Computed values

A tantalum dopant on a zirconium site (TaZr) (site 1 of 2) in ordered Hf0.25Zr0.5Ti0.25N in R3m, rhombohedral (12.5% Ta) was studied in LAK, where its electronic DOS in a window of about ±0.4 eV centered on the Fermi energy equals 0.345 states/eV per atom. A neutral Ga vacancy in GaBNSb in P3m1 (36-atom cell) was studied in PBEsol, where its electronic DOS in a window of about ±0.4 eV centered on the Fermi energy equals 0.125 states/eV per atom. A neutral germanium vacancy defect (VGe) in ordered Ge0.25Si0.75 in R-3m, rhombohedral (32-atom cell) was studied in r²SCAN, where its electronic DOS in a window of about ±0.4 eV centered on the Fermi energy equals 0.464 states/eV per atom. A chlorine dopant on a carbon site (ClC) in LaB4C2 in Amm2, orthorhombic (1 in 8) was studied in PBE, where its electronic DOS in a window of about ±0.4 eV centered on the Fermi energy equals 0.129 states/eV per atom. F substituting for N (next to 6 Zr) in HfZr2N3 in P-3m1 (16.7% F) was studied in PBE, where its electronic DOS in a window of about ±0.4 eV centered on the Fermi energy equals 0.397 states/eV per atom. NbHf3O8 in I-42m, tetragonal was studied in PBEsol (remark: doubtful), where its electronic DOS in a window of about ±0.4 eV centered on the Fermi energy equals 0.339 states/eV per atom. Ta2AgLiTe6 in C2/m, monoclinic was studied in PBEsol, where its electronic DOS in a window of about ±0.4 eV centered on the Fermi energy equals 0.238 states/eV per atom. P substituting for Sb in Ti3Sb in Pm-3n (25% P) was studied in LDA, where its electronic DOS in a window of about ±0.4 eV centered on the Fermi energy equals 1.286 states/eV per atom.